rearranged form of fluorinated β-Ga2O3(010), with terminal F and bridging F, recoil ejection of F from the surface, kick 25° from the outward normal at a random open azimuth to the F atom, which has 1 F-Ga bond to the surface and is outermost, 1.37 nm² cell at 0 K, one trajectory after a recoil of 6.078 eV by r2SCAN molecular dynamics → potential energy change at 8.54 fs 1.95 eV, potential energy change at 17.94 fs 3.62 eV, potential energy change at 35.38 fs 4.71 eV, potential energy change at 58.34 fs 5.21 eV
amorphous SiO$_2$ with 4.1 Si-CH$_3$ per nm², one impact of a neutral 25 eV Kr atom, incident along the normal, aimed at a point 0.1 Å from the highest Si atom, on a line that passes 1.28 Å from H 1.7 Å above the top and 1.40 Å from C 0.8 Å above the top, slab at 0 K, depths below the host's highest atom, negative above it by r2SCAN molecular dynamics (remark: the total energy wasn't well conserved; one trajectory, not a mean; a learned potential made the glass) → potential energy change at 1.3 fs -0.01 eV, potential energy change at 10.3 fs 0.08 eV, potential energy change at 19.3 fs 0.67 eV, potential energy change at 28.3 fs 1.79 eV, potential energy change at 37.3 fs 3.56 eV, potential energy change at 47.8 fs 9.39 eV
copper (111) (clean starting surface, added fluorine coverage 6.1 nm⁻²), recoil ejection of F from the surface, kick along the outward normal to the F atom, which has 3 F-Cu bonds to the surface and is outermost, 0.66 nm² cell at 0 K, one trajectory after a recoil of 4.32 eV by r2SCAN molecular dynamics → potential energy change at 8.32 fs 0.78 eV, potential energy change at 18.15 fs 1.95 eV, potential energy change at 28.29 fs 2.72 eV, potential energy change at 43.67 fs 3.21 eV, potential energy change at 62.07 fs 3.45 eV
fluorinated monoclinic HfO2(-111), with 18.3 F per nm², after adding 6.1 HF per nm², one impact of a neutral 50 eV Ar atom, incident along the normal, on a line that passes 1.12 Å from H 2.2 Å below the top and 0.58 Å from O 2.9 Å below the top, slab at 0 K, depths below the host's highest atom, negative above it by r2SCAN molecular dynamics (remark: the total energy wasn't well conserved; one trajectory, not a mean) → potential energy change at 269.9 fs 16.57 eV